Calculated properties

tetragonal Au2 Ba1 F12 (P4̄m2)
functional: r²SCAN+D4
computed band gap: 2.47 eV

Y2RuAgC (P4/mmm), Pt substituting for Ag, 1 in 6
functional: HISS
DOS near EF (about ±0.4 eV): 0.380 states/eV per atom